DFT results

According to G₀W₀@r²SCAN, LiScGeS4 (Pnma) has an offset of the lowest direct bandgap above the fundamental bandgap in one-shot GW before excitonic corrections of 0.01 eV. At the r2SCAN level, Na4Mn2Sc3RhS10 (P3m1) shows a total magnetic moment per atom of 0.0 μ_B/atom. According to r2SCAN, YBO3 (yttrium borate) (P2_1) has a crystallographic density D_x of 4.65 g/cm^3, an energy above the convex hull of competing phases of 107 meV/atom and a cohesive energy of 7.04 eV/atom. At the r2SCAN level, ScMoO3 (P-1) shows a total magnetic moment per atom of 0.0 μ_B/atom. According to r²SCAN+U+rVV10, Fe3(PO4)(OH)6·3H2O (C2) has a bulk modulus B of 71 GPa. According to r²SCAN+rVV10, CrHfTiO7 (P-1) has a crystallographic density D_x of 5.26 g/cm^3, an energy above the convex hull of competing phases of 79 meV/atom and a cohesive energy of 6.30 eV/atom. According to r²SCAN+rVV10, ZrZnBi2 (I4/mmm) has a total magnetic moment per atom of 0.0 μ_B/atom. At the r2SCAN level, Mg2CoB2 (Pbam) shows a volume per atom of 11 A^3/atom. According to r²SCAN+rVV10, BPTeSe3 (P1) has a crystallographic density D_x of 4.68 g/cm^3, an energy above the convex hull of competing phases of 93 meV/atom, a cohesive energy of 3.49 eV/atom and a density of states at the Fermi level of 0.08 per eV per atom. According to PBEsol, the (20-1) surface plane of Lu2VMnC3 (Cm) has a surface energy per unit area of 2.3 J/m2. At the HSE06 level, Cd3CoFeCr7S16 (P63mc) shows a theoretical band-gap energy of 1.6 eV. At the r²SCAN+rVV10 level, Bi2ZnZrO6 (P2_1/c) shows a volume per atom of 13 A^3/atom. At the r²SCAN+U level, PbWO3 (P1) shows a total magnetic moment per atom of 0.3 μ_B/atom. According to r2SCAN, NiBe3 (Pm-3m) has a crystallographic density D_x of 4.24 g/cm^3, an energy above the convex hull of competing phases of 39 meV/atom, a cohesive energy of 4.27 eV/atom and a density of states at the Fermi level of 0.30 per eV per atom. According to r²SCAN+U, FeOF (iron oxyfluoride) (P-6m2) has a site magnetic moment (max.) of 3.84 Bohr magnetons, a saturation magnetic polarisation J_s of 0.00 T and an energy change from FM to the most stable non-FM ordering of -266.3 meV per magnetic atom. In the lab, FeOF (tetragonal, P42/mnm) shows an ordered moment of 4.8 μB (for Fe, neutron diffraction). At the r2SCAN level, Co12Rh13H7 (R-3m) shows a volume per atom of 10 A^3/atom. At the r²SCAN+rVV10 level, the (11-20) surface plane of K3CaY3Te7 (R3m) shows an ionization energy of 4.4 eV. According to r²SCANh, PdTiO4 (P2/c) has a theoretical band-gap energy of 1.6 eV. At the G₀W₀@HSE06 level, K2ZnO(O2) (Cmc2_1) shows a minimum direct energy gap E_g from HSE06-based G₀W₀ of 5.59 eV and a G0W0 offset of the lowest direct gap above the band gap (HSE06 starting point) of 0.07 eV. At the r2SCAN level, MnCo3Ge (R3m) shows a crystallographic density D_x of 8.58 g/cm^3, an energy above the convex hull of competing phases of 89 meV/atom, a cohesive energy of 4.39 eV/atom and a density of states at the Fermi level of 0.37 per eV per atom. At the HSE06 with spin-orbit coupling level, Ba2HgAs2 (Ibam) shows a difference between the direct and fundamental band gaps (HSE06+SOC) of 0.26 eV and a decrease in the HSE06 bandgap on including SOC of 0.09 eV. According to HSE06+D3, MnRuO3(SO4) (P-1) has a formation enthalpy of -1.3 eV/atom. According to r2SCAN, K15BiO4(PO4)4 (I-4) has a formation enthalpy of -2.2 eV/atom. According to r²SCAN+U, CoWO3(BO3) (P-3) has a volume per atom of 10 A^3/atom.